First-principles data

compound, space group, functional, mixing enthalpy with respect to P4/mmm Rb2MgZnF6 and P4/mmm Rb2SrZnF6 [meV atom⁻¹]
Rb4SrMgZn2F12, "I4/mmm, no. 139", PBEsol, -16.30